Task: estimate the rev-vdW-DF2//r²SCAN+rVV10 result for the etch step *CuF + *F → CuF2(g) (the Cu is an adatom, and takes F from the terrace) on F-covered Cu(100) (3.9 F atoms per nm² on the terrace) (1.01 nm² slab cell) (remark: not checked against measurements; a higher saddle may lie on the way; the open-shell product is less sure).
Answer: E_a,overall (largest rise from any state to a later one, incl. desorption) 2.98 eV

Q: What does r²SCAN+rVV10 give for In-doped polar orthorhombic HfO2 (Pca2₁) with In on 6.25% of cation sites and charge-compensating vacancies on 1.56% of O sites ((111) film, -2% biaxial strain, Hf30In2O63 SQS cell, single domain, axis 1 = long axis, axis 3 ∥ P (fluorite reference)) (remark: not checked against measurements)?
A: The stiffness coefficient C44 is 94 GPa, the stiffness coefficient C55 is 97 GPa and the stiffness coefficient C66 is 132 GPa.

Task: estimate the PBEsol on HSE06 geometries result for Ga-site Sb (Sb_{Ga}) in Ga1 N1 (charge +1, spin 1/2, about C3v symmetry, nucleus: Ga with 4 N at 1.93 to 1.97 Å, 5.16 Å from the atom with the most spin, mean of 3 alike).
Answer: nuclear quadrupole coupling constant (NQCC) of gallium-69 15.6 MHz and ∫(ρ↑ − ρ↓) dV over the atom's Voronoi cell 0.006 electrons

Task: estimate the r²SCAN+rVV10 result for the etch step (*Si)2SiCl2 + Cl(g) → (*Si)SiCl3 + *Si• (Cl• breaking the Si-Si back bond; once the site has reacted with 1 HCl) on Si(100)-(2×1):H with one H on each dimer atom (1.18 nm² slab cell) (remark: the path was followed in a higher electronic state; without the halogen atom's spin-orbit coupling).
Answer: reaction ZPE change, ΔZPE_rxn (product minus separated reactants) 0.03 eV

Q: What does HSE06+rVV10 on r²SCAN+rVV10 geometries give for one Ta atom on a free-standing InSe monolayer missing one Se atom from its upper face (remark: the same calculation in r2SCAN+rVV10 missed its lab check; a lower state that displaces an atom of the sheet isn't counted)?
A: The binding strength at the deepest site, measured from the isolated atom (positive if bound) is 5.10 eV and the most favourable site energy, adatom on the perfect sheet taken as zero is -0.75 eV.

Task: estimate the r²SCAN with HSE06 band edges result for La-site Zr (Zr_{La}) in hexagonal La2O3 (P-3m1) (best-case growth conditions for incorporation, μ_Zr = -0.11 eV and μ_La = -0.48 eV with the elemental standard states as zero) (remark: a lower state may be missing; not checked against measurements).
Answer: E_form at the VBM (q = +1) -3.20 eV and ΔH_f (E_F = E_VBM + E_g/2) -0.56 eV

Q: What does RPBE//PBE0-D3(BJ) give for the gas-phase reaction Al(EtCp)I2 → Al(CH3)I2 + cyclo[C(CH2)CHCHCHCH] (remark: not checked against measurements)?
A: The reaction enthalpy at 298 K is 88.8 kJ/mol.

Q: What does RPBE//r²SCAN+rVV10 give for the reaction Al(OCH3)* + F* + CH3OH(g) → Al(OCH3)2* + HF(g) at a top Al atom (originally bonded to 2 O and 2 F) on a-Al2O3 with 7.2 F/nm² (1.11 nm² slab cell) (remark: not checked against measurements; one patch of a glass that a learned potential made; the surface is metastable, as it has a lower form)?
A: The reaction energy ΔE for taking up the ligand is 0.28 eV.

Q: What does r²SCAN give for an In atom (bonded to 5 O; 2.68 Å from the defect) at interstitial H (charge -1; as a hydroxyl; nearest metals Ga at 2.5 Å, In at 2.7 Å, Ga at 3.2 Å, In at 3.2 Å and Ga at 3.5 Å) in amorphous indium gallium zinc oxide with an atomic ratio of In:Ga:Zn = 2:2:1 (remark: such values missed their lab check, which had only other elements; a learned potential made the glass; it may ionize in a larger cell; metals trap two of the electrons, and in HSE06 such forms are almost never as stable as charge +1; includes a lasting rearrangement of the glass)?
A: The ¹¹⁵In nuclear quadrupole coupling constant (C_Q) is 360 MHz and the η_Q is 0.58.

Task: estimate the r²SCAN+rVV10 result for a 0°-aligned WS2/WS2 bilayer (bottom layer AbA, top layer BcB) (site order bottom to top, uppercase = anion, E_ext = D/ε0 along +z (up), fixed ions) (remark: not checked against measurements).
Answer: electronic polarizability per area α_⊥/ε_0 (from the slope of the potential step versus applied field) 10.18 angstrom

Task: estimate the HSE06 ΔSCF on r²SCAN+rVV10 geometries result for an O atom (bonded to C, and to Hf of the surface) of intact adsorbed hexafluoroacetylacetone (enol) on bare, unpassivated (-111) surface of the monoclinic polymorph of HfO2 (coverage 0.76 × 10¹⁴ cm⁻²) (remark: not checked against measurements; at best metastable, as a reacted form is lower).
Answer: core-level O 1s binding-energy shift (relative to O bonded to C in gaseous Hhfac) -2.13 eV

Q: What does r²SCAN give for V_O defect in the interface region of a-Al2O3 on a-InGaZn4O7 (2.6 Å into the amorphous InGaZn4O7 from interface 2, total charge 0, reaction: the O vacancy + H2 → 2 H on its cations) (remark: one path at one site in one model; the start differs between HSE06 and r2SCAN; only H's modes are counted; not checked against measurements)?
A: The ZPE(TS) − ZPE(initial state), H isotope is -0.125 eV, the ΔZPE of the forward barrier for D is -0.088 eV, the zero-point energy correction to the reverse barrier for hydrogen is -0.059 eV, the ZPE correction to the reverse activation energy (D) is -0.042 eV, the change in reaction energy due to zero-point energy, for hydrogen is -0.066 eV and the reaction ZPE change, products minus reactants, with D is -0.046 eV.

Task: estimate the HSE06+rVV10 on r²SCAN+rVV10 geometries result for one Mo atom on free-standing pristine monolayer 1H-WSe2, at 2% biaxial tension (remark: the same calculation in r2SCAN+rVV10 missed its lab check).
Answer: binding strength at the deepest site, measured from the isolated atom (positive if bound) 2.58 eV

Task: estimate the optB88-vdW//rev-vdW-DF2 result for the reaction Ni(iPr-dad)2(g) + 2 SiH3N(CH3)2(g) → NiSi2(s) + 4 CH3C(CH2)NH2(g) + 2 CH3NCH2(g) + 2 C2H4(g) + 2 H2(g) (iPr-dad: 1,4-diisopropyl-1,4-diazabutadiene) (remark: this method missed its lab check, putting depositions too far uphill).
Answer: electronic reaction energy ΔE_r 3.92 eV, Gibbs free energy of reaction at 200 °C and 1 bar partial pressure of each gas -1.89 eV, Gibbs free energy of reaction at 300 °C and 1 bar partial pressure of each gas -3.01 eV and Gibbs free energy of reaction at 400 °C and 1 bar partial pressure of each gas -4.14 eV

Q: What does r²SCAN+rVV10 with HSE06 band edges + a hydrogenic model with r²SCAN's band mass give for an Al interstitial defect (Al_{i}) in ordered InAs0.25P0.75 (P-43m) (alloy with an ordered atomic arrangement) (remark: a lower state may be missing)?
A: The donor level (1+/0) above E_v is 1.14 eV and the donor level (1+/0) below E_c is 0.01 eV.

Q: What does rev-vdW-DF2 give for Cl atom transfer from adsorbed Nb(CH3)Cl2 to the Si-terminated NbSi2(10-12) surface, leaving Nb(CH3)Cl*?
A: The TS Nb···Cl distance (bond cleavage) is 3.41 angstrom, the abs(ν_imag) at the TS, rigid slab is 97 cm^-1, the Bader charge on the adsorbate in the transition state (net) is -0.31 e and the ΔZPE‡ (forward) is -0.02 eV.

Q: What does HSE06 ΔSCF on r²SCAN+rVV10 geometries give for a C atom (in a molecule with no bond to the surface; bonded to 3 H and O) of intact adsorbed Hf(MeCp)2Me(OMe) on amorphous SiO2 with a surface Si-CH3 density of 4.1 nm⁻² (coverage 0.69 × 10¹⁴ cm⁻²) (remark: not checked against measurements; one small patch, and a learned potential made the glass)?
A: The core-level C 1s binding-energy shift (relative to C bonded to 3 H and O in gaseous Hf(MeCp)2Me(OMe)) is -0.81 eV.

Task: estimate the harmonic transition-state theory on rev-vdW-DF2 result for the reaction Al(acac)(CH3)2* → Al(acac)(CH3)* + CH3* on Rh(211) (acac: acetylacetonate) (remark: this method missed its lab check on barriers; an earlier saddle may be higher).
Answer: lg(k_fwd/s⁻¹) at 200 °C 13.0, lg(k_fwd/s⁻¹) at 300 °C 13.1, lg(k_fwd/s⁻¹) at 400 °C 13.1, common logarithm of the rate constant of the back reaction in s⁻¹ per site, at 300 °C and unit coverages 3.0 and log10 of the reactive uptake coefficient per gas-surface collision at T = 300 °C 0.0

Task: estimate the PBE0-D3(BJ)//ωB97X-D3(BJ) result for the gas-phase dissociative electron attachment e⁻ + ReO3(NH2) → ReO3 + NH2⁻ (remark: not checked against measurements).
Answer: thermochemical reaction threshold ΔE(0 K) 3.47 eV

Task: estimate the r²SCAN+rVV10 result for antipolar orthorhombic (Pbca) Hf0.5Zr0.5O2 (clamped to the polar phase's (001) plane at 0% biaxial strain, in its own lowest orientation, one quasi-random Hf16Zr16O64 cell).
Answer: unit-cell volume per cation site 33.19 Å^3 and mean in-plane stress (tensile positive) -0.6 GPa

Q: What does HSE06 give for a F interstitial defect (F_{i}) in zincblende Si0.5Ge0.5 (atomically ordered alloy, net magnetization 0 μB/cell (q = +1), 1 μB/cell (q = 0)) (remark: the same atoms are lower as another defect; one charge is never the lowest (negative U))?
A: The ΔQ (+1/0) is 2.83 amu^½ Å and the maximum atomic displacement between charge states +1 and 0 is 0.31 angstrom.

Q: What does HSE06 + Boltzmann transport with a constant mean free path give for Al9 Ni2 Sr1 (P6/mmm) (geometry optimized at the r²SCAN level) (remark: the same calculation in r2SCAN missed its lab check; the mean Hall coefficient's sign depends on the scattering that is assumed)?
A: The ordinary Hall coefficient R_0 at 295 K in a weak field parallel to a (negative for electron-like carriers) is -1.35 ×10⁻¹⁰ m³/C, the normal Hall coefficient at 295 K in a weak magnetic field parallel to c (negative for n-type conduction) is -4.02 ×10⁻¹⁰ m³/C and the ordinary Hall coefficient R_0 in the weak-field limit at 295 K, averaged over directions (negative for electron-like carriers) is -2.24 ×10⁻¹⁰ m³/C.

Task: estimate the scalar-relativistic CCSD(T) result for an isolated pair of neutral Na and Cs atoms (lowest electronic state found, relative to the separate atoms) (remark: not checked against measurements; the basis may hold a barely bound electron too tightly).
Answer: pair interaction energy at an interatomic distance of 0.35 Å 3026.9 eV

Q: What does HSE06 on r²SCAN geometries give for an O atom (bonded to 2 In and 2 Zn; 3.20 Å from the defect) at interstitial H (charge -1; as H on metal; nearest metals Zn at 1.6 Å, Zn at 1.9 Å, Zn at 2.8 Å, Zn at 3.0 Å and In at 3.1 Å) in amorphous indium gallium zinc oxide with an atomic ratio of In:Ga:Zn = 2:1:3 (remark: such values missed their lab check; a learned potential made the glass; the structure isn't a minimum in HSE06; usually not the lowest form at this charge)?
A: The ¹⁷O QCC (C_Q) is -2.54 MHz.